formula; space group; system; theory; remark; surface energy [J/m²]
CoAl7; C2/m, no. 12; (010) face, 5.7 Å film; DFT-PBEsol; -; 1.2
GaVC2; R3m; (11-20) surface, 8.2 Å film; DFT-PBEsol; -; 2.0
SrCu2As2; I4/mmm; (101) surface, 11.6 Å film; PET-MAD-S 1.6 (machine-learned potential); -; 0.7
rutile vanadium(IV) oxide; -; (100) face, 4.5 Å film; DFT-PBEsol; -; 0.8
WAlN2; P3m1, no. 156; (11-20) face, 9.0 Å film; DFT-PBE; -; 1.2
D019 Ti3Sn; -; (0001) face, 7.0 Å film; DFT-PBE; doubtful: it includes the strain energy of another functional's geometry; 1.6
InGaPAs; P3m1, no. 156; (11-20) face, 6.1 Å film; DFT-PBE; doubtful: it includes the strain energy of another functional's geometry; 0.4
B20 RuGe; P213; (001) surface, 4.8 Å film; DFT-PBEsol; -; 1.5